Computed values

We ran r2SCAN meta-GGA on La2 O2 Te1 [#139] (substrate: Al(001)) and found that its misfit strain for the best simple lattice match to Al(001) is 3.3 %, its misfit strain for the best symmetry-preserving match to Al(001) is 3.3 %, its misfit strain ε on Al(001) (optimal simple match with symmetry preserved) is 3.3 % and its minimum matching area on Al(001) within 2% lattice mismatch is 136 Å².